RPBE//r2SCAN+rVV10 gives the reaction O-H* + MoOF4 → O-MoOF3* + HF on TiN(111) ending in a complete oxygen layer at the would-be nitrogen sites, with every third O atom bonded to H (simulation cell cross-section 0.93 nm²) (remark: not checked against measurements) a reaction energy (from the separated reactants to the adsorbed products) of 0.08 eV, a reaction energy (from the separated reactants to the separated products) of 0.08 eV and a desorption energy of the gaseous product of 0.00 eV.